Within PET-OMat-S (machine-learned potential), the Mg_Sb defect in tetragonal Cu2LiSbSe4 [I-42m] (1 out of 4) is found to have a ΔE_sub of -0.88 eV.